Simulation summary

PbSn [R3̄m]
functional: r2SCAN
remark: without LO-TO splitting
highest zone-center phonon frequency: 72 cm-1

Ba₂TiSnO₆ [P4/mmm], -3% (110) biaxial strain, out-of-plane dimension fixed
functional: GLLB-SC
calculated band gap: 3.96 eV

GaAlPBi [Pmm2]
functional: r²SCAN+rVV10
remark: without LO-TO splitting
highest zone-center phonon frequency: 390 cm-1

ZrNbN₂ [P4/mmm], under biaxial strain of -4.5% in the (001) plane
functional: PET-OMat-S (machine-learned potential)
volume: 10.8 Å³/atom